Simulation summary

(101) face of α-cristobalite (SiO$_{2}$) bearing 4.9 single silanols (≡Si–OH) per square nanometre, reaction O-BH2* + H2O → O-BH(OH)* + H2 (co-reactant's ligand exchange; following O-H* + BH3 → O-BH2* + H2; the grafted B is bonded to one O of the surface), simulation cell of area 1.63 nm² by transition-state theory on rev-vdW-DF2//r²SCAN+rVV10 (remark: r2SCAN+rVV10 missed its lab check on barriers) → log10 of the number of barrier crossings per second per free site from the gas at 1 Torr and 100 °C 2.7, log10 of the number of barrier crossings per second per free site from the gas at 1 Torr and 200 °C 2.2, log10 of the number of barrier crossings per second per free site from the gas at 1 Torr and 300 °C 1.8, log10 of the number of barrier crossings per second per free site from the gas at 1 Torr and 400 °C 1.5, log10 surface reaction rate constant (s⁻¹, from the adsorbed state, 100 °C) 4.6, log10 surface reaction rate constant (s⁻¹, from the adsorbed state, 200 °C) 6.1